When a Taᵢ center in corundum (Al₂O₃) (spin state with total moment 1 μB for defect charge 0 and 2 μB for defect charge -1, metastable form of the defect at charge 0) is calculated with DD-r2SCAN (remark: one charge is never the lowest (negative U); the spin is unsure; one vibration describes it poorly; from an extrapolated curve; such values missed their lab check), the Huang–Rhys factor S for relaxation in charge state -1 from the geometry of charge state 0 is 53. When a surface Zn atom (bonded to 4 O; 1.3 Å below the adsorbate-free surface's top heavy atom; Zn-O 1.95 to 2.11 Å; one of 2 alike) beside the adsorbed product of the step O-H* + O-GaMe2* → (O)2GaMe* + CH4 (earlier: GaMe3 binds at O-H and loses Me as CH4) on hydroxylated wurtzite ZnO(0001), with 5.6 bridging OH per nm² (coverage 0.92 per nm²) is calculated with HSE06 ΔSCF on r2SCAN+rVV10 geometries (remark: its lab check passed, but had no case like this; the slab has an unscreened polarization field; the slab's own field lowers the top's lines by roughly 0.2 eV against the substrate's; the product may have lower forms), the Zn 2p3/2 BE shift from the substrate signal is 0.67 eV.